First-principles data

HCO* dissociation to CH* + O* at the (0001) surface of cobalt
functional: rev-vdW-DF2
remark: not checked against measurements
energy change of the surface reaction, each species adsorbed on its own: -0.82 eV

gaseous CF2CCHCCF, 10 Pa in 100 Pa N2
functional: unimolecular rate theory on PBE0-D3(BJ)
remark: the same calculation in ωB97M-V missed its lab check on main-group rates; faster routes may be missing
log10 of the upper limit to the total single-step unimolecular decomposition rate in s⁻¹ at 100 °C: -28.3
log10 of the upper limit to the total single-step unimolecular decomposition rate in s⁻¹ at 200 °C: -18.7
log10 of the upper limit to the total single-step unimolecular decomposition rate in s⁻¹ at 300 °C: -12.4
log10 of the upper limit to the total single-step unimolecular decomposition rate in s⁻¹ at 400 °C: -8.0
lower-limit temperature for total one-step unimolecular decomposition at 0.01 s⁻¹: 610 °C